* ordered Zn1.5Cd0.5As2O7 (P1, No. 1): HSE06 (remark: doubtful: the cell and its end members may not have kept one structure) energy of mixing from Zn2As2O7 and Cd2As2O7 in the C2/c structure 8.061 meV/atom